First-principles data

Crystal; Space group; System; experiment; Functional; Remark; Result
AlGa7N8; F-43m, No. 216; -; -; SevenNet-l3i5 (machine-learned potential); -; energy of mixing from AlN and GaN in the F-43m structure -1.882 meV/atom
WCoSi4; P4/mmm, No. 123; -; -; DFT-PBEsol; -; density of states within about 0.4 eV of the Fermi level 0.289 states/eV per atom
Ga4Al4P3As5; Pm, No. 6; neutral vacancy on the Ga sublattice (site 4 of 4), supercell of 32 atoms; -; DFT (LDA); -; "calculated widest gap near the Fermi level 0.864 eV; calculated gap between filled and empty levels 0.000 eV"
Au2Bi; Fd-3m, No. 227; Sb-for-Bi substitution, on 1 of 8 sublattice sites; -; PET-MAD-S 1.6 (machine-learned potential); -; substitution energy 0.5 eV
Mg3Sc; -; slab model of the (111) surface, thickness ≈ 8 Å, Pt substituted for the outermost Mg; -; DFT-r2SCAN; -; density of states within about 0.2 eV of the Fermi level 0.772 states/eV per atom
W2MoSi6; Fmmm, No. 69; -; -; DFT-PBE; -; density of states within about 0.4 eV of the Fermi level 0.128 states/eV per atom
Ca3La3CdPb; R-3m; -; -; SevenNet-l3i5 (machine-learned potential); -; bulk modulus 28 GPa
cobalt sulfoantimonide; P213, No. 198; P-for-S substitution, on 1 of 8 sublattice sites; -; PET-OMat-S (machine-learned potential); -; substitution energy 0.4 eV
In3Ga3Se2STe3; -; 2D slab; -; DFT-r2SCAN; -; mean in-plane Young's modulus of the sheet 53.84 N/m
Al2CTe; R3m, No. 160; (11-20) surface plane, film thickness 5.4 Å; -; PBE+D3(BJ); -; calculated band gap 0.2 eV
BeHgZnTe3; Cm, No. 8; (010) surface plane, film thickness 6.4 Å; -; DFT-PBEsol; -; surface energy 0.3 J/m²
AlIn2GaN2As2; P2, No. 3; -; -; MACE-MPA-0 (machine-learned potential); -; energy of formation -0.2 eV per atom
Li2Sc2Te3Se; R3m, No. 160; -; -; revPBE; -; hole mass (harmonic mean over directions) 1.095 m_e
LuGaAl6O12; R3, No. 146; -; -; DFT-PBE; -; energy of formation -2.9 eV per atom
LiPd; -; slab model of the (11-20) surface, thickness ≈ 10 Å, Cd substituted for the outermost Li; -; DFT-r2SCAN; -; work function 4.3 eV
AlB2-type vanadium diboride; -; neutral interstitial N atom, supercell of 24 atoms; -; SCAN; -; density of states within about 0.4 eV of the Fermi level 0.365 states/eV per atom
lanthanum yttriate; P21/m, No. 11; (010) surface plane, film thickness 5.6 Å; -; PBE0@PBE; -; electron affinity 0.8 eV
Ti4PdPt3Sn2Si2; Cmm2, No. 35; -; -; AM05; -; mean electron mass 0.78 electron masses
Mo4S7Se; P3m1, No. 156; -; -; SevenNet-0+D3(BJ) (machine-learned potential); -; "elastic constant C44 9.60 GPa; Poisson's ratio (Hill average) 0.306"
TaC; P63mc; P substituting for Ta (site 2 of 2), 1 in 16; -; DFT-PBE; -; "lattice constant a 3.396 Å; lattice constant c 11.01 Å; mean distance from the doped site to its 4 nearest neighbours 1.790 Å; change in volume per atom -2.412 %"
Fe4HfMnO8; F-43m, No. 216; -; -; PW91; not the ground state; "density of states within about 0.4 eV of the Fermi level 0.773 states/eV per atom; spin polarisation near the Fermi level -38.91 %; largest spin moment on one atom 4.050 μB"
Ge4Se3S; R3m, No. 160; -; -; rVV10; -; volume 24 Å³ per atom
NiSiAs; F-43m; -; -; revPBE; doubtful: it includes the strain energy of another functional's geometry; energy of formation 0.0 eV per atom
SnPtS2Se2; -; 2D slab; -; rev-vdW-DF2; -; electron affinity 4.8 eV
WMo7N8; Pmm2; -; -; DFT-PBEsol; -; density of states within about 0.4 eV of the Fermi level 0.398 states/eV per atom
CrTaO4; Cmmm; -; -; PET-OMat-S (machine-learned potential); without LO-TO splitting; top optical phonon 791 cm⁻¹
lanthanum dialuminide; I41/amd, No. 141; -; -; PET-OMAD-S (machine-learned potential); -; volume 22 Å³ per atom
zinc-blende titanium monocarbide; -; (110) surface plane, film thickness 5.0 Å; TiC (Fm-3m): work function = 3.7 eV ((110) face); DFT-PBE; -; work function 3.5 eV
Tl3SbS3; R3m, No. 160; -; band gap = 1.8 eV; HSE06@PBE; -; calculated band gap 2.1 eV
caesium dichloroiodide; R-3m, No. 166; neutral Cl on the I site, pure-element reservoirs, 32-atom supercell; -; DFT (LDA); -; defect formation energy 0.5 eV
BaCuTeF; P4/nmm, No. 129; (100) surface plane, film thickness 6.5 Å; bulk BaCuTeF (P4/nmm): band gap = 2.3 eV (298 K, bulk sample); MS2; -; calculated band gap 0.8 eV
InGa3Al2N6; P3m1; -; -; HSEsol; -; "calculated widest gap near the Fermi level 1.976 eV; calculated gap between filled and empty levels 1.976 eV"